Simulation summary

r2SCAN+rVV10+SOC run on CsAg2RhF6 (space group R-3, No. 148) finished: calculated smallest direct gap = 2.218 eV
DFT-HSE06 run on Na2SnTeO6 (space group R3), -1% uniaxial strain along [0001] finished: calculated smallest direct gap = 4.543 eV
DFT-PBEsol run on NaMgAs (space group F-43m, No. 216) finished: calculated smallest direct gap = 0.909 eV
DSH run on monoclinic As2Se3, -1% uniaxial deformation along [001] finished: calculated smallest direct gap = 2.441 eV; vs measured: unstrained As2Se3 (phase not stated): smallest direct gap 2.0 eV (single crystal, 300 K, optical absorption)